{"formula": "amorphous HfAl2O5", "case": "reaction Hf-O + H2 → Hf-H + H-O of one molecule with one Hf-O bond, at one 2 Å bond picked as typical, with the attacked Hf bonded to 7 O, and the leaving O to 1 Al and 2 Hf at angles of 103° and 121° to the bond", "xc": "PBE0-D3(BJ) on r2SCAN+rVV10 geometries", "remark": "a learned potential made the glass", "calculated electronic gap of the cell at k = 0 before the gas molecule enters [eV]": 6.57, "calculated zone-centre energy gap of the cell before the neighbouring molecule reacts [eV]": 6.61}
{"formula": "vitreous Hf2Si2O5N2", "case": "reaction Si-O + HBr → Si-Br + H-O of one molecule with one Si-O bond, for one 1.59 Å bond taken as typical, with O (linking 1 Si and 1 Hf at 129°) displaced from the attacked Si (4-fold coordinated by O)", "xc": "PBE0-D3(BJ) on r2SCAN+rVV10 geometries", "remark": "a learned potential made the glass", "calculated electronic gap of the cell at k = 0 before the gas molecule enters [eV]": 5.32}
{"formula": "vitreous As2Se3", "case": "reaction As-Se + HCl → As-Cl + H-Se of one molecule with one As-Se bond, at one 2.4 Å bond picked as typical, with the attacked As bonded to 3 Se, and the leaving Se to 1 Se and 1 As at an angle of 97° to the bond", "xc": "PBE0-D3(BJ) on r2SCAN+rVV10 geometries", "remark": "a learned potential made the glass; the highest of 2 saddles", "calculated transition-state band gap at Γ [eV]": 1.75}
{"formula": "Si52N56H16 model of Si-rich a-SiN:H with 13% hydrogen content", "case": "reaction Si-N + HCl → Si-Cl + H-N of one molecule with one Si-N bond, scission of a representative 1.71 Å bond, with 4 N around the attacked silicon and 3 Si around the leaving nitrogen, whose other bonds lie 105° and 117° from it", "xc": "PBE0-D3(BJ) on r2SCAN+rVV10 geometries", "remark": "the glass is a bond-switching model", "calculated electronic gap of the cell at k = 0 before the gas molecule enters [eV]": 3.99, "calculated zone-centre energy gap of the cell before the neighbouring molecule reacts [eV]": 3.97}